Simulation summary

carbon interstitial (C_i) in the vicinity of the SiO2–4H-SiC(1-100) interface, 1.0 Å into the amorphous SiO2 from interface 2, bonded to 1 C + 1 O at charge +2, bonded to 1 C + 1 O + 1 Si at charge -2 / r²SCAN (remark: one site in one model; one charge is only metastable; not converged with the cell's size; the same calculation in HSE06 missed its lab check) / Fermi level above the 4H-SiC VBM at which charge states -1 and -2 have equal formation energy 3.41 eV